{"formula": "Ba₂Pt₆SnSb", "sg": "C2/m", "xc": "r2SCAN", "electric field gradient (EFG) V_zz at barium nuclei [×10²¹ V/m²]": 2.75, "Ba-site field-gradient asymmetry parameter": 0.57, "magnitude of C_Q(Ba) [MHz]": 15.7, "highest ν_NQR(Ba) [MHz]": 8.24, "electric field gradient (EFG) V_zz at tin nuclei [×10²¹ V/m²]": -16.5, "Sn-site field-gradient asymmetry parameter": 0.22}
{"formula": "Ba3Au5", "sg": "Cmcm", "xc": "r2SCAN", "formation enthalpy [eV per atom]": -0.81}
{"formula": "K₂InPuCl₆", "sg": "P2₁/c", "xc": "r²SCAN+U", "5f-projected electron count per Pu site in the occupied bands": 5.2, "normalized first moment of the occupied Pu 5f projected density of states about the VBM [eV]": -0.56, "3p-projected electron count per Cl site in the occupied bands": 5.5, "normalized first moment of the occupied Cl 3p projected density of states about the VBM [eV]": -2.75}
{"formula": "Cu₂Au₇Al₂", "sg": "C2/m", "xc": "r2SCAN", "magnitude of C_Q(Al) [MHz]": 4.15, "highest ν_NQR(Al) [MHz]": 1.23}